Simulation summary

compound & space group & theory & E$_{mix}$ (ref. Cd$_2$Zn$_3$S$_3$Te$_2$ and Hg$_2$Zn$_3$S$_3$Te$_2$, both Cm) [meV atom⁻¹] \\
\hline
ordered Cd$_{0.2}$Hg$_{0.2}$Zn$_{0.6}$S$_{0.6}$Te$_{0.4}$ & #8 & PBEsol & 1.084 \\